First-principles data

At the HSE06 level, Ta4Cr3 (P6/mmm) (remark: without LO-TO splitting) shows a highest zone-center phonon frequency of 308 cm-1.